O-site vacancy in a low-density amorphous InGaZnO4 model (5.24 g/cm³), mean over sites by DD-PBE0 (remark: a learned potential made the glass; not checked against measurements; in r2SCAN it would probably ionise first at most sites; a larger cell would probably lower r2SCAN's barrier at most sites) => lowest one-hop vacancy diffusion barrier, q = 0 1.59 eV